DFT results

We ran DFT (r2SCAN) on gallium-site aluminum (AlGa) in WNi6Ga [P4/mmm] (sublattice concentration 1/4) and found that its average DOS within approximately ±0.4 eV of the Fermi level is 0.707 states/eV per atom. When Lu substituting for Gd in GdLa3O [Cmmm] (1 in 6) is calculated with hybrid DFT (HSE06), the average DOS within approximately ±0.4 eV of the Fermi level is 0.686 states/eV per atom, the spin polarisation in the vicinity of the Fermi level is 0.60 %, the cell spin magnetic moment is 7.198 μ_B and the largest atomic spin magnetic moment is 7.866 μ_B. We ran DFT-PBEsol on Bi substituting for In in rock-salt InN [Fm-3m] (1 in 16) and found that its average DOS within approximately ±0.4 eV of the Fermi level is 0.045 states/eV per atom. When silicon-site bismuth (BiSi) in Pd2Si [Fm-3m] (sublattice concentration 1/8) is calculated with LDA (VWN), the average DOS within approximately ±0.4 eV of the Fermi level is 0.518 states/eV per atom. When a neutral Pt vacancy (site 5 of 5) in Pt5SSe8Te [P3m1] (45-atom cell) is calculated with r2SCAN+D3(BJ), the average DOS within approximately ±0.4 eV of the Fermi level is 0.264 states/eV per atom. We ran vdW-DF3-opt1 on a neutral copper-on-silver antisite defect (CuAg) in MgAgCu2 [I-4m2] (supercell size: 32 atoms) and found that its average DOS within approximately ±0.4 eV of the Fermi level is 0.301 states/eV per atom. When Au substituting for Ti in Ti2AlC MAX phase [P63/mmc] (1 in 16) is calculated with HISS, the average DOS within approximately ±0.4 eV of the Fermi level is 0.333 states/eV per atom. We ran HISS on silicon-site aluminum (AlSi) (10-fold site) in Y5Si3 [Fmmm] (sublattice concentration 1/12) and found that its average DOS within approximately ±0.4 eV of the Fermi level is 0.683 states/eV per atom. When Y2O [Fddd] is calculated with optPBE-vdW, the average DOS within approximately ±0.4 eV of the Fermi level is 0.670 states/eV per atom. We ran BEEF-vdW on a neutral native aluminum interstitial (Al_i) in Ca2Zn4AlGe3 [P-4m2] (supercell size: 40 atoms) and found that its average DOS within approximately ±0.4 eV of the Fermi level is 0.223 states/eV per atom. We ran hybrid DFT (HSE06) on a neutral vacant strontium site (VSr) (site 2 of 3) in Sr3CaAg4 [P4/mmm] (supercell size: 32 atoms) and found that its average DOS within approximately ±0.4 eV of the Fermi level is 0.557 states/eV per atom. When a neutral vacant copper site (VCu) in Ti6CuZn [P4/mmm] (supercell size: 32 atoms) is calculated with HISS (remark: doubtful: the average over energy may be far from the value at the Fermi level itself, and can even change the other way), the average DOS within approximately ±0.4 eV of the Fermi level is 0.868 states/eV per atom. We ran DFT (r2SCAN) on YRh6Si4 [P-6m2] and found that its average DOS within approximately ±0.4 eV of the Fermi level is 0.352 states/eV per atom. We ran r2SCAN+rVV10 on a neutral vacant titanium site (VTi) in Ti2TaNbCo12 [P4/mmm] (supercell size: 32 atoms) and found that its average DOS within approximately ±0.4 eV of the Fermi level is 0.739 states/eV per atom, its spin polarisation in the vicinity of the Fermi level is -86.30 %, its cell spin magnetic moment is 21.72 μ_B and its largest atomic spin magnetic moment is 1.412 μ_B. When Pd4Au7 [P-1] is calculated with OFR2, the average DOS within approximately ±0.4 eV of the Fermi level is 0.475 states/eV per atom. When a neutral vacant hafnium site (VHf) in HfTa2Si2 [P4/mbm] (supercell size: 30 atoms) is calculated with DFT (r2SCAN), the average DOS within approximately ±0.4 eV of the Fermi level is 0.324 states/eV per atom.